Simulation summary

rhombohedral Li2TaAsO6 (space group R3, no. 146) / vdW-DF (remark: doubtful: it includes the strain energy of another functional's geometry) / formation enthalpy -2.10 eV/atom
hexagonal Ti3NbAl2C2 (space group P-6m2, no. 187) / GGA-PBEsol (remark: doubtful: it includes the strain energy of another functional's geometry) / formation enthalpy -0.73 eV/atom
rhombohedral ordered In0.75Al0.25As (space group R3m, no. 160) / SCAN (remark: doubtful: it includes the strain energy of another functional's geometry) / formation enthalpy -0.37 eV/atom
hexagonal Cr2PGe (space group P-6m2, no. 187) / GGA-PBE / formation enthalpy -0.25 eV/atom
CdZrO3 (space group R3c) / GGA-PBE / formation enthalpy -2.46 eV/atom
monoclinic lutetium tantalate (LuTaO4) (space group Pc, no. 7) / LDA (remark: doubtful) / formation enthalpy -3.55 eV/atom
tetragonal Na2PdI6 (space group I4/mmm, no. 139) / PET-OMat-S (machine-learned potential) / formation enthalpy -0.67 eV/atom
Ta3Si5 (space group P4/mmm) / GGA-PBE (remark: doubtful: it includes the strain energy of another functional's geometry) / formation enthalpy 0.10 eV/atom
orthorhombic TiTaW6 (space group Pmmm, no. 47) / r²SCAN / formation enthalpy -0.07 eV/atom
orthorhombic WTiSi2 (space group Pmc21, no. 26) / GGA-PBE (remark: doubtful: it includes the strain energy of another functional's geometry) / formation enthalpy -0.36 eV/atom
NbGe2 (space group I4/mmm) / rSCAN (remark: doubtful: it includes the strain energy of another functional's geometry) / formation enthalpy -0.25 eV/atom [experimental value: NbGe2 (P6222): formation enthalpy = -20.8 kcal/mol, or -0.301 eV/atom (298 K)]
ZnSnSeTe (space group P-6m2) / rev-vdW-DF2 / formation enthalpy -0.19 eV/atom
GeBi2SeTe3 (space group Imm2) / GGA-PBE / formation enthalpy -0.11 eV/atom
rhombohedral LaLuAl2O6 (space group R32, no. 155) / LAK / formation enthalpy -3.59 eV/atom
trigonal Mg3CdZn2Te6 (space group P3m1, no. 156) / GGA-PBE (remark: doubtful: it includes the strain energy of another functional's geometry) / formation enthalpy -0.65 eV/atom
B20 CoSi (space group P213) / GGA-PBE / formation enthalpy -0.61 eV/atom [experimental value: formation enthalpy = -100 kJ/mol (298 K)]
hexagonal molybdenum monocarbide (MoC) (space group P63/mmc, no. 194) / LDA (remark: doubtful: it includes the strain energy of another functional's geometry) / formation enthalpy -0.07 eV/atom [experimental value: MoC (simple hexagonal, P-6m2): formation enthalpy = -8.4 kJ/mol (298 K)]
Fe2Co2Pd3Ni (space group P2/m) / PET-OMat-S (machine-learned potential) / formation enthalpy 0.00 eV/atom
trigonal silicon carbide (SiC) (space group P3m1, no. 156) / WC / formation enthalpy -0.27 eV/atom [experimental value: SiC (β, cubic, F-43m): formation enthalpy = -65.3 kJ/mol (298 K)]
monoclinic Ca3Co2TiO8 (space group P21, no. 4) / PBE+U / formation enthalpy -2.69 eV/atom
rhombohedral ordered Mg0.5Cd0.5HfO3 (space group R3, no. 146) / SevenNet-l3i5+D3(BJ) (machine-learned potential) / formation enthalpy -2.91 eV/atom
orthorhombic AuPd2Sn (space group Ama2, no. 40) / GGA-PBE (remark: doubtful: it includes the strain energy of another functional's geometry) / formation enthalpy -0.31 eV/atom
monoclinic ordered PtS0.75Se0.75Te0.5 (space group Pm, no. 6) / GGA-PBEsol (remark: doubtful: it includes the strain energy of another functional's geometry) / formation enthalpy -0.22 eV/atom
GeSi2O6 (space group C222) / GGA-PBE / formation enthalpy -2.23 eV/atom